DFT results

Formula, System, Theory, Remark, Result
(CN)_S in free-standing monolayer 2H-WS2, -, HSE06, not checked against measurements, "formation energy when neutral (from graphite, N2 gas and α-S) 4.07 eV"
loss of H⁻ from HfH4 on gas-phase electron attachment to leave neutral HfH3, -, B2GP-PLYP-D3(BJ)//ωB97X-D3(BJ), not checked against measurements, thermochemical threshold energy at 0 K 2.80 eV
bare Ta(110) slab, "reaction aniline → C6H6N* + H* (by C-H scission), 10 Pa gas pressure, 1.23 nm² cell", transition-state theory on rev-vdW-DF2//r2SCAN+rVV10, this method missed its lab check on sticking probabilities, Arrhenius activation energy of the reaction from the adsorbed state (250 °C) 0.38 eV; log10 of the rate constant of the reaction from the adsorbed state in s⁻¹ (250 °C) 9.1; log10 of the reverse rate constant in s⁻¹ (250 °C) 2.6; log10 of the reaction probability per collision (250 °C) 0.0
F_O in amorphous In-Ga oxide (In:Ga = 1:5), "at an O site with original Ga–O bond lengths of 1.85, 1.90 and 1.91 Å", DD-PBE0, a learned potential made the glass; not checked against measurements; one site in one model, transition level below conduction band (+1/-1) 0.48 eV